the aqueous reaction HOCl + SiH3(GeH3) → HCl + GeH2(OH)(SiH3), undissociated molecules at 1 mol/L in pure water, no explicit solvent by PBE0-D3(BJ)/SMD//B3LYP-D4 (remark: checked against only a few measurements) → Gibbs free energy change for the reaction at 25 °C -262.6 kJ mol⁻¹
the aqueous cleavage of the Ge-Ge bond of Ge(OGeH3)(GeH3)2-GeH3 (a cluster model of germanium under its native oxide) by water, 3 further explicit waters, in pure water, associative path by r2SCAN-D4/SMD//B3LYP-D4 (remark: this method missed its lab check) → ΔG(separated reactants → reactant complex) at 25 °C 9.6 kJ mol⁻¹, Gibbs energy change from the separated reactants to the first intermediate (adduct) at 25 °C 117.7 kJ mol⁻¹, ΔG‡ of TS2 (Ge–Ge scission, 25 °C) measured from the separated reactants 133.3 kJ mol⁻¹, Gibbs energy of the 2nd intermediate with respect to the infinitely separated reactants at 25 °C (bond ruptured, new group attached to the centre) 124.3 kJ mol⁻¹, Gibbs free energy change from the separated reactants to the product complex at 25 °C 19.0 kJ mol⁻¹
cyclo[CH(SiI)CHCHCHCH]* → cyclo[CH(Si)CHCHCHCH]* + I* on Si/Ti-terminated Ti5Si3(0001) by rev-vdW-DF2 (remark: this method missed its lab check; the program warned about an electronic state; no saddle, as the path falls straight to the products; the top lies below the separated reactants or products) → forward barrier on the proposed reaction coordinate, measured from the adsorbed reactant -0.08 eV
Ge at the coincidence interface of Rh(111) with Al-terminated α-Al2O3(0001), substituting on the most open Rh site, one solute atom per 0.75 nm², matched at 3:1 surface cells, rotated by 30°, Al2O3 strained by -2.2% and -2.2% by r2SCAN (remark: not checked against measurements; an idealized interface, with no sites tried inside the Al2O3; the cell's two interfaces act on each other across the thin layer; the host has moments that may be an artifact) → ΔE_seg (bulk Rh substitutional reference, negative = exothermic segregation) -0.19 eV
AlN, Sc_Al–Si_Al complex, charge 0, spin 1/2, about C1 symmetry, nucleus: Al with 4 N at 1.90 to 1.94 Å, 2.94 Å from the atom with the most spin by r2SCAN on HSE06 geometries (remark: the isotropic part lacks core polarization) → isotropic ²⁷Al HFCC 42.4 MHz, ²⁷Al dipolar hyperfine coupling b (A_∥ = a_iso + 2b) 11.4 MHz
antipolar orthorhombic (Pbca) HfO2 with Y on 6.25% of the cation sites and compensating vacancies on 1.56% of the O sites, clamped to the polar phase's (111) plane at -3% biaxial strain, in its own lowest orientation, one quasi-random Hf30Y2O63 cell by r2SCAN+rVV10 (remark: not checked against measurements) → energy relative to the polar orthorhombic Pca2_1 film -17.2 meV per formula unit
amorphous In-Ga-Zn oxide (In:Ga:Zn = 3:2:1), O atom (bonded to 2 In and 1 Ga; 2.89 Å from the defect) at an O vacancy holding one H (charge -1; as H on metal; the missing O was bonded to 2 In and 1 Ga; nearest metals Ga at 1.9 Å, In at 2.3 Å, In at 2.3 Å, In at 3.3 Å and In at 3.5 Å) by HSE06 on r2SCAN geometries (remark: such values missed their lab check; a learned potential made the glass; it may ionize in a larger cell; metals trap two of the electrons, and in HSE06 such forms are almost never as stable as charge +1) → ¹⁷O quadrupolar coupling constant C_Q 5.23 MHz
monoclinic HfO2 of space group P21/c doped with Al at a 3.12% cation-site fraction and H at a 1.56% anion-site fraction, zero external stress, random alloy modelled by one Hf31AlO63H SQS by HSE06 (remark: not checked against measurements) → shortest pseudocubic lattice parameter 5.123 Å, middle pseudocubic lattice parameter 5.159 Å, max(a_pc, b_pc, c_pc) 5.307 Å
stibnite Sb2S3 (space group Pnma), Ta on Sb's site, on the 4c site with 5 S neighbours at a mean 2.70 Å by r2SCAN+rVV10 → distance between Ta and its nearest neighbor S in the -2 charge state 2.36 Å, off-center displacement of Ta (charge state -2) 0.17 Å
β-Ga2O3 (space group C2/m), C_O–Fe_Ga complex, ground-state structure at each charge state q by HSE06 (remark: the supercell may bias an open shell's anisotropy; not checked against measurements) → formation enthalpy change ΔH_f of the defect (q = +1, E_F = E_VBM) at -1.5% hydrostatic volumetric strain 99 meV, formation enthalpy change ΔH_f of the defect (q = +1, E_F = E_VBM) at +1.5% hydrostatic volumetric strain -101 meV, formation energy at -2% (001) biaxial strain relative to the unstrained crystal, charge state +1, Fermi level at the valence band maximum 493 meV, formation energy at +2% (001) biaxial strain relative to the unstrained crystal, charge state +1, Fermi level at the valence band maximum -408 meV, formation energy change ΔE_form at the VBM for defect charge +1 (uniaxial stress ∥ [100], -1% strain) 104 meV, formation energy change ΔE_form at the VBM for defect charge +1 (uniaxial stress ∥ [100], +1% strain) -100 meV
perovskite SrTiO3 with 4 Ca for Sr and 4 Zr for Ti in 8 formula units, one quasi-random cell, stress-free by r2SCAN+rVV10 (remark: not checked against measurements; the perovskite cell's tilts and polarity may come from its cation order) → energy with respect to 0.5 SrTiO3 + 0.5 CaZrO3 in their perovskite phases 157.4 meV per formula unit
intermediate of the gas-phase ligand exchange Rh(EtCp)(cod) + Al(CH3)3 → Rh(CH3)(cod) + Al(EtCp)(CH3)2, singlet, with both the old and the new bonds; cod: 1,5-cyclooctadiene by ωB97X-D3(BJ) → Rh–C distance (bond broken in the reaction) 2.30 Å, Mayer bond order of the reaction's scissile Rh–C bond 0.71, Al–C distance (bond broken in the reaction) 2.15 Å, Mayer bond order of the reaction's scissile Al–C bond 0.51, r_Rh–C (bond formed during the reaction) 2.18 Å, MBO(Rh–C) for the bond formed during the reaction 0.61
reaction Ni(CH3NC(CH3)NCH2)(Me-amd)* → Ni(Me-amd)* + CH3NC(CH3)NCH2* on Ni/Si-terminated NiSi(010) (axes b < a < c), Me-amd: N,N'-dimethylacetamidinate by r2SCAN+rVV10//rev-vdW-DF2 (remark: this method puts whole depositions too far uphill; the surface itself rearranges) → ΔE of reaction with adsorbates at infinite separation -1.56 eV
amorphous Ga-Zn oxide (Ga:Zn = 1:2), Zn atom (bonded to 5 O; to 4 O without the defect; 3.94 Å from the defect) at an O vacancy (charge +2; the missing O was bonded to 1 Ga and 2 Zn; nearest metals Zn at 2.4 Å, Ga at 2.4 Å, Zn at 3.0 Å, Zn at 3.2 Å and Zn at 3.5 Å) by LAK on r2SCAN geometries (remark: such values missed their lab check; a learned potential made the glass) → ⁶⁷Zn quadrupole coupling constant (C_Q) 25.8 MHz
monoclinic ZrO2 (space group P21/c), Rh on Zr's site, charge 0, spin 1/2, about C1 symmetry, nucleus: Zr with 7 O at 2.06 to 2.28 Å, 3.41 Å from the atom with the most spin by r2SCAN on HSE06 geometries (remark: not checked against measurements) → ⁹¹Zr quadrupole coupling constant C_Q -22.5 MHz
A-La2O3, N_O–Si_La complex, q = -1, S = 1/2, 4-fold coordinated O site with a mean La–O distance of 2.39 Å, approximate C1 symmetry by PBEsol on HSE06 geometries (remark: this charge is never the stable one; the cell is far too small for this state) → total spin-up minus spin-down population of the La atoms 0.58 electrons, total spin-up minus spin-down population of the N atoms 0.00 electrons, total spin-up minus spin-down population of the O atoms 0.42 electrons, total spin-up minus spin-down population of the Si atoms 0.00 electrons
Si3N4 on Si(001), Si atom (bonded to 3 N at 1.63 to 1.70 Å; 2.6 Å from the defect's centre; 2.8 Å into the amorphous Si3N4 from the other interface) at an N vacancy (charge +1; 4.3 Å into the amorphous Si3N4 from the interface) in a stack by HSE06 (remark: one small model of the interface) → ground-state Si partial charge from intrinsic atomic orbitals 1.49 e
H3PO4-facilitated splitting of the Si–N linkage of SiF3-NHSiF3 (a molecular model of silicon nitride) by water in aqueous media, microsolvated by 3 extra waters, 1 mol/L etchant, associative route, not the most favorable path found by r2SCAN-D4/SMD//B3LYP-D4 (remark: this method missed its lab check; rough, as a constrained structure stands in for a saddle; ωB97M-V's Si-N barriers are far below those from measured etch rates) → Gibbs energy of activation at 25 °C taken as the largest increase from the reactants or any preceding minimum 26.2 kJ mol⁻¹
gaseous Rh(C5Me5)(CO), name: carbonyl(pentamethylcyclopentadienyl)rhodium by binary-encounter-Bethe (BEB) theory on G0W0 levels//ωB97X-D3(BJ) (remark: not checked against measurements; a ground state's spin is unsure) → total electron-impact ionization cross section at the peak 37.9 Å², electron energy E_max at peak ionization cross section 73 eV
amorphous In-Ga-O with In:Ga = 1:5, Ga atom (bonded to 5 O at 1.87 to 2.20 Å), quenched sample no. 8, free of defects by HSE06 on r2SCAN geometries (remark: such values missed their lab check; a learned potential made the glass) → ⁷¹Ga C_Q -14.4 MHz
one C atom on free-standing pristine monolayer 1H-MoS2 by r2SCAN+rVV10 (remark: barely checked against measurements; a lower state that displaces an atom of the sheet isn't counted) → E_b (most stable site, vs. free atom, positive when bound) 2.72 eV
ZrHfO4 (space group Pc), Al_Zr–W_Hf complex, polar orthorhombic phase, Hf and Zr in alternate (001) planes, charge +2, spin 1/2, about C1 symmetry, nucleus: Zr with 7 O at 2.05 to 2.53 Å, 2.53 Å from the atom with the most spin by PBEsol on HSE06 geometries (remark: the isotropic part lacks core polarization) → ⁹¹Zr anisotropic hyperfine coupling constant b (A∥ = a + 2b) -0.75 MHz
Re (space group P63/mmc), free-standing 1.78 nm thick (0001) film, 8 atomic layers, 300 K, current along [1-100] by RPBE on rescaled r2SCAN geometries (remark: not checked against measurements) → ballistic conductance per unit width 23.5 G₀/nm, G_ballistic/A 1.01 ×10¹⁵ S/m², ballistic G/A as a fraction of the bulk value 0.918, conductivity ratio σ/σ_bulk assuming equal, constant relaxation times 0.987
In2O3 with an amorphous structure, O atom (neighbours In at 2.06 Å (which has 5 O), In at 2.15 Å (5 O), In at 2.20 Å (5 O), In at 2.33 Å (6 O)), pristine structure from quench run 6, 1 eV line broadening, absolute energy scale set by the measured peak of ZnO by LAK with a full core hole on r2SCAN geometries (remark: not checked against measurements; a learned potential made the glass) → O K-edge XAS peak cross-section (1st of 2 peaks) 1.15 Mb, O K-edge absorption cross section at the 2nd of 2 peaks 0.68 Mb
amorphous In-Ga oxide (In:Ga = 1:1), O atom (bonded to 2 In and 1 Ga; 2.89 Å from the defect) at interstitial H (charge -1; as H on metal; nearest metals Ga at 1.7 Å, Ga at 2.0 Å, In at 3.1 Å, In at 3.1 Å and In at 3.3 Å) by r2SCAN (remark: such values missed their lab check; a learned potential made the glass; usually not the lowest form at this charge) → ¹⁷O quadrupolar coupling constant C_Q 4.78 MHz, quadrupolar asymmetry parameter η_Q 0.64
clean β-Si3N4(10-10) surface, surface Si atom (bonded to 3 N, and to N of the adsorbate; 0.3 Å above the adsorbate-free surface's top heavy atom) beside intact adsorbed HNMe2, coverage 0.76 × 10¹⁴ cm⁻² by PBEsol ΔSCF on r2SCAN+rVV10 geometries (remark: its lab check passed, but had no case like this; a bond of the surface opens) → BE(Si 2p3/2) relative to E_vac of the surface prior to adsorption (single-line experimental calibration) 107.90 eV, Si 2p3/2 binding energy shift relative to the substrate peak 0.63 eV
hydroxylated α-Al2O3(0001) slab bearing 15.3 bridging OH per square nanometer of surface, band of the skeletal bend at CH bonded to two C and Ru (2 modes per cell) at the reacting site after the step Ru(chd)(CO)3 → Ru(chd)(CO)2* + CO (chd = 1,3-cyclohexadiene), lateral cell size 1.4 nm² by PBEsol (remark: not checked against measurements; the product may have lower forms) → out-of-plane IR intensity per cell 26 km/mol
free-standing rutile (P42/mnm) GeO2(101) slab with 6 cation layers, 2×1 surface cell, 46 Å², top and bottom faces each with 1 substitutions of 2 F for one O by PBEsol on r2SCAN+rVV10 geometries (remark: not checked against measurements) → surface energy γ (mean of both faces, relative to the crystal and free HF and H2O at 0 K) 1.0 J/m^2, energy with respect to rutile-structured (P42/mnm) bulk and isolated gas-phase HF and H2O at 0 K 252.6 meV per cation, energy of the exchange reaction between the bare film and HF, evolving H2O, per O replaced by 2 F (negative if exothermic) -1.617 eV, absolute vacuum-level difference between the two surfaces 0.00 eV
amorphous In-Zn-O with In:Zn = 5:1, metal with a share of the trapped electrons at an O vacancy holding one H (charge -1; with two electrons trapped on metals) by r2SCAN (remark: such values missed their lab check, which had only other elements; a learned potential made the glass; most sites may ionize in a larger cell; some sites aren't minima in HSE06; most sites are probably less stable than at charge +1) → ¹¹⁵In NMR quadrupolar coupling magnitude abs(C_Q), averaged over 21 In sites 243 MHz, smallest ¹¹⁵In NMR quadrupolar coupling magnitude C_Q among 21 sites where the atom in question is indium 156 MHz, maximum magnitude of the ¹¹⁵In quadrupolar coupling constant C_Q over 21 In sites 416 MHz, 1σ width of the distribution of indium-115 quadrupolar coupling (C_Q) magnitudes over 21 In sites 68 MHz, mean abs(C_Q) of ¹¹⁵In bonded to 3 O (5 sites) 289 MHz, mean abs(C_Q) of ¹¹⁵In bonded to 4 O (12 sites) 215 MHz
O_i near the a-ZrO2/a-Al2O3 interface, 4.9 Å from interface 1 in a-Al2O3, coordinated by 2 Al and 1 O in the +2 charge state and by 4 Al in the -2 charge state by TASK (remark: one site in one model; not converged with the cell's size; the same calculation in HSE06 missed its lab check) → effective correlation energy U_eff at charge state +1 0.48 eV
Zn2SnO4 (P4122) with Ce on 6.25% of the Sn sites (7.7×10²⁰ cm⁻³), periodic array of neutral dopants, at the undoped r2SCAN lattice, no spin-orbit coupling by TASK on r2SCAN geometries (remark: not checked against measurements) → theoretical mean energy of the lowest Ce f level in the gap (above the valence band edge) 2.43 eV, theoretical bottom of the lowest Ce f level in the gap (above the valence band edge) 2.43 eV, theoretical top of the lowest Ce f level in the gap (above the valence band edge) 2.43 eV, filling of the lowest Ce f level in the gap 0.0 %, share on Ce of the lowest Ce f level in the gap 100 %
added chlorine atom in amorphous W36Si14N50, in one cell, at the highest saddle of the easiest endless path, with nearby atoms N 2.33, W 2.34, N 2.48, W 2.77, W 2.88 Å away by r2SCAN (remark: a learned potential made the glass; no mode is imaginary here, as the unstable one also moves the host) → wavenumber of the lowest of three localised chlorine modes in a rigid host 181 cm-1, ν_2 of Cl (fixed host, ν_1 ≤ ν_2 ≤ ν_3) 259 cm-1, highest of the three local vibrational mode (LVM) frequencies of Cl in the frozen host 390 cm-1